[hybrid DFT (HSE06)] monoclinic ordered CdSiSb0.5As1.5 (C2): mean As–neighbor distance (4 nearest neighbors) = 2.520 Å, mean Sb–neighbor distance (4 nearest neighbors) = 2.670 Å
[DFT (r2SCAN)] orthorhombic ordered Rb0.5Cs0.5Au2As0.25P0.75 (C222): mean As–neighbor distance (4 nearest neighbors) = 2.437 Å
[DFT (r2SCAN)] In3AlSb2As2 (Amm2): mean As–neighbor distance (4 nearest neighbors) = 2.640 Å
[DFT-PBEsol] orthorhombic Al2Ga4As5P (C222): mean As–neighbor distance (4 nearest neighbors) = 2.449 Å
[DFT (r2SCAN)] triclinic Na2Te2AsPO10 (P1): mean As–neighbor distance (4 nearest neighbors) = 1.700 Å